Computed values

We ran r2SCAN+SOC on the (11-20) surface of AlNbCN in P3m1 (6.4 Å film) and found that its electron affinity is 3.6 eV.